formula & space group & system & functional & remark & result \\
\hline
a-InGaZnO₄ at a low density of 5.24 g/cm³ & - & O atom (neighbours Ga at 1.81 Å (which has 4 O), Zn at 1.89 Å (3 O), In at 2.08 Å (5 O)), defect-free, quenched sample 4, 1 eV broadening, energy scale calibrated to ZnO's measured peak & LAK with a full core hole on r²SCAN geometries & not checked against measurements; a learned potential made the glass & cross section at the 1st of 3 maxima in the O K-edge NEXAFS spectrum 1.16 Mb; maximum cross-section σ_max of O K-edge absorption peak 2 of 3 1.05 Mb; O K-edge XANES intensity at the top of peak 3 of 3 (as a cross section) 0.90 Mb \\
alpha-quartz SiO2 & P3221 & Sc on Si's site, charge +1, spin 1, about C1 symmetry, nucleus: O with 1 Si at 1.60 Å and 1 Sc at 1.90 Å, 2.75 Å from the atom with the most spin & r²SCAN on HSE06 geometries & a lower, rearranged state exists & nuclear quadrupole coupling constant of ¹⁷O -2.15 MHz; ∫(ρ↑ − ρ↓) dV over the atom's Voronoi cell 0.053 electrons \\